- Pb2SSe, sheet, +2% uniaxial strain in its plane, at right angles to a shortest lattice vector, other dimensions held: DFT-LDA (remark: doubtful: it includes the strain energy of another functional's geometry) energy relative to the unstrained cell 14.24 meV/atom